Simulation summary

* Li2PdO2 (Immm), +3% biaxial strain in the (100) plane: GGA-PBE minimum optical phonon frequency ω_min at the Γ point (imaginary modes negative) 211.2 1/cm, mean clamped-ion dielectric constant 5.215
* elpasolite Cs2LiLuCl6: WC minimum optical phonon frequency ω_min at the Γ point (imaginary modes negative) 49.13 1/cm
* ScGa2AlN4 (P-42m): GGA-PBEsol minimum optical phonon frequency ω_min at the Γ point (imaginary modes negative) 181.0 1/cm, mean clamped-ion dielectric constant 6.005
* tetragonal BaTiO3 (P4mm): SevenNet-0+D3(BJ) (machine-learned potential) minimum optical phonon frequency ω_min at the Γ point (imaginary modes negative) -93.02 1/cm
* titanium orthosilicate (TiSiO4) (I-4): MACE-MPA-0+D3(BJ) (machine-learned potential) minimum optical phonon frequency ω_min at the Γ point (imaginary modes negative) 105.0 1/cm
* FeTaSe4, free-standing 2D crystal, +1.2% uniaxial strain along a shortest lattice vector: PET-MAD-S 1.6 (machine-learned potential) minimum optical phonon frequency ω_min at the Γ point (imaginary modes negative) 64.82 1/cm
* B2NAs (P-4m2), +1% biaxial strain in the (110) plane, other dimensions held: GGA-PBEsol minimum optical phonon frequency ω_min at the Γ point (imaginary modes negative) 306.2 1/cm
* Pb2SnTiO6 (P4/mmm): GGA-PBEsol minimum optical phonon frequency ω_min at the Γ point (imaginary modes negative) -168.8 1/cm
* magnesium dichloride (MgCl2) (Pnnm): DFT-LDA minimum optical phonon frequency ω_min at the Γ point (imaginary modes negative) 74.82 1/cm
* 2H-SiC (P63mc), +0.75% biaxial strain in the (0001) plane: CHGNet 0.3.0 (machine-learned potential) minimum optical phonon frequency ω_min at the Γ point (imaginary modes negative) 152.4 1/cm
* Mg2TiGeO6 (R3): MACE-MPA-0 (machine-learned potential) minimum optical phonon frequency ω_min at the Γ point (imaginary modes negative) 178.7 1/cm
* LuAgS2 (I4_1/amd): GGA-PBEsol minimum optical phonon frequency ω_min at the Γ point (imaginary modes negative) -42.58 1/cm
* Ta2CS (R-3m), -1.2% biaxial strain in the (10-10) plane: PET-OMAD-S (machine-learned potential) minimum optical phonon frequency ω_min at the Γ point (imaginary modes negative) 143.6 1/cm
* ZrN (P63/mmc), +1% uniaxial strain along [0001]: DFT-LDA minimum optical phonon frequency ω_min at the Γ point (imaginary modes negative) 124.6 1/cm
* CoRhAl4 (R-3m): PET-OMat-S (machine-learned potential) minimum optical phonon frequency ω_min at the Γ point (imaginary modes negative) 87.21 1/cm
* GeZr2O6 (C2): MACE-MPA-0+D3(BJ) (machine-learned potential) minimum optical phonon frequency ω_min at the Γ point (imaginary modes negative) 100.2 1/cm
* magnesium bromide (MgBr2), free-standing 2D crystal: PW91 minimum optical phonon frequency ω_min at the Γ point (imaginary modes negative) 86.55 1/cm
* Mg2Bi (Fm-3m): r2SCAN meta-GGA minimum optical phonon frequency ω_min at the Γ point (imaginary modes negative) 145.6 1/cm
* WC-type molybdenum mononitride, +2.4% biaxial strain in the (0001) plane, other dimensions held: GGA-PBEsol minimum optical phonon frequency ω_min at the Γ point (imaginary modes negative) 443.9 1/cm
* CuPt-ordered InGaP2, +1.5% biaxial strain in the (0001) plane: GFN1-xTB (tight binding) minimum optical phonon frequency ω_min at the Γ point (imaginary modes negative) 55.06 1/cm
* GaAs (P63mc), on the lattice of GaP: GGA-PBEsol minimum optical phonon frequency ω_min at the Γ point (imaginary modes negative) 33.67 1/cm
* Al4PAs2Sb (Amm2): GFN1-xTB (tight binding) minimum optical phonon frequency ω_min at the Γ point (imaginary modes negative) -47.22 1/cm
* SnSiC2 (P-4m2): MACE-MPA-0 (machine-learned potential) minimum optical phonon frequency ω_min at the Γ point (imaginary modes negative) 199.2 1/cm
* zinc-blende BeS (F-43m), -3% uniaxial strain along [001]: GGA-PBE minimum optical phonon frequency ω_min at the Γ point (imaginary modes negative) 564.2 1/cm, mean clamped-ion dielectric constant 5.290, long-wavelength index of refraction (isotropic average) 2.300, birefringence Δn (n_e − n_o) -0.028